compound & space group & theory & intraband plasma frequency [eV] & Fermi velocity v$_F$ (rms) [×10⁵ m/s] & ρ$_{0λ}$ product [×10⁻¹⁶ Ω m²] & min. plasma freq. [eV] & ħω_p (max) [eV] & ρλ product along the best axis [×10⁻¹⁶ Ω m²] \\
\hline
InIr$_4$La$_2$As$_3$ & No. 115 & DFT-r2SCAN & 3.37 & 4.08 & 18.4 & 2.99 & 3.54 & 17.0 \\